Computed values

LAK on r2SCAN geometries predicts that an O atom (bonded to 2 In and 1 Zn at 2.00 to 2.06 Å) in amorphous InGaZnO<sub>4</sub> with a low mass density of 4.75 g cm⁻³ (defect-free, melt-quenched sample 1) (remark: such values missed their lab check; a learned potential made the glass) has a ¹⁷O quadrupolar coupling constant C_Q of 3.73 MHz. r2SCAN+rVV10 gives 5-atom Ag cluster on the Cu(111) surface (before reaction with the surface) (remark: this method missed its lab check) an energy of the heaped or upright form less the flat-lying form of 0.54 eV. HSE06 predicts that an Al–H defect pair (Al<sub>Si</sub>–H<sub>i</sub>) in sinoite (Si<sub>2</sub>N<sub>2</sub>O) (charge +1, spin 1/2, about C1 symmetry, nucleus: N with 3 Si at 1.72 to 1.76 Å, 2.76 Å from the atom with the most spin) has a ¹⁴N isotropic hyperfine coupling constant of 4.78 MHz, a ¹⁴N anisotropic hyperfine constant b (A∥ = a + 2b) of 2.89 MHz, a ¹⁴N quadrupole coupling constant e²qQ/h of -2.05 MHz, a η of 0.19, a Voronoi spin population of the atom of 0.051 electrons and a N<sub>s</sub>↑ − N<sub>s</sub>↓ in the atom's PAW sphere of 0.002 electrons. r2SCAN with HSE06 band edges + a hydrogenic model with r2SCAN's band mass gives Sb on Ge's site in GeSi3 in P-4m2 (an ordered alloy) (remark: this method missed its lab check) a trap level E<sub>t</sub> − E<sub>v</sub> (+/0) of 0.90 eV and a trap depth E<sub>c</sub> − E<sub>t</sub> (+/0) of 0.03 eV. one-shot HSE06 on r2SCAN+rVV10 orbitals and geometries gives a free-standing wurtzite (P6_3mc) AlN(11-20) slab with 10 cation layers (3 H<sub>2</sub>O adsorbed on each surface per 27 Å² cell) (remark: not checked against measurements; sensitive to the arrangement of H) an ionization potential change ΔI compared with the bare slab (bulk valence band top to vacuum level, both faces averaged) of -0.01 eV. transition-state theory on CCSD(T)//PBE0-D3(BJ) gives the gas-phase reaction In(vinyl)Cl2 → InHCl2 + C2H2 (remark: not checked against measurements) a log10 of the first-order rate coefficient at the high-pressure limit, in s⁻¹, at 200 °C of -15.7, a log10 of the first-order rate coefficient at the high-pressure limit, in s⁻¹, at 300 °C of -10.6 and a log10 of the first-order rate coefficient at the high-pressure limit, in s⁻¹, at 400 °C of -6.9. r2SCAN gives SiGe (F-43m) with P on 1.56% of the Si sites (3.7×10²⁰ cm⁻³) (ordered alloy, periodic array of neutral dopants, at the undoped r2SCAN lattice, no spin-orbit coupling) (remark: the same calculation in HSE06 missed its lab check) a Fermi level relative to the valence band maximum of 0.898 eV, an electron optical mass of 0.346 m₀ and a ħω_p of 1.21 eV. harmonic transition-state theory on optB88-vdW//rev-vdW-DF2 gives the reaction AlH2(EtCp)* → AlH2* + (EtCp)* on Al/Co-terminated CoAl(110) (remark: the same calculation in rev-vdW-DF2 missed its lab check on barriers; the saddle has no imaginary mode on a rigid slab) a log10 of the rate constant of the forward reaction in s⁻¹ at 200 °C of 7.0, a log10 of the rate constant of the forward reaction in s⁻¹ at 300 °C of 8.1, a log10 of the rate constant of the forward reaction in s⁻¹ at 400 °C of 8.9, a log10 of the site-normalized backward rate constant in s⁻¹ at unit coverages, 300 °C of 7.2 and a log₁₀ of the surface reaction probability per collision from the gas phase at 300 °C of 0.0. PBEsol gives Sn on Ge's site in zinc-blende GeSi in F-43m (ordered model, neutral) a Sn self-force constant (same in all directions) of 11.7 eV/Å². PBEsol (partly with r2SCAN force constants) + T-matrix and Boltzmann transport gives As on B's site in BN in F-43m (charge +2, no free-carrier scattering, 1e20 defects/cm³) (remark: the same calculation in r2SCAN missed its lab check on dopants that give free carriers; the defect's scattering is probably a little low; from a small supercell, whose images affect the defect strongly) a 300 K lattice thermal conductivity with phonon MFPs boundary-limited to 20 nm of 57.5 W/mK, a 300 K lattice thermal conductivity with phonon MFPs boundary-limited to 100 nm of 138 W/mK and a 300 K lattice thermal conductivity with phonon MFPs boundary-limited to 1000 nm of 233 W/mK. CCSD(T)//ωB97X-D3(BJ) predicts that the dipolar dissociation (DD) channel e⁻ + SF<sub>2</sub>Br → Br⁻ + [SF<sub>2</sub>]⁺ + e⁻ (gas phase) (remark: not checked against measurements) has a minimum energy thermochemically required for the reaction at 0 K of 7.18 eV. r2SCAN ΔSCF on r2SCAN+rVV10 geometries gives an O atom (bonded to 2 O, and to Ir of the surface) of intact adsorbed O3 on bare Ir(111) (coverage 0.98 per nm²) (remark: at best metastable, as a reacted form is lower) an O 1s core-level binding energy (CLBE, Fermi-level reference, aligned to one measured peak) of 532.77 eV.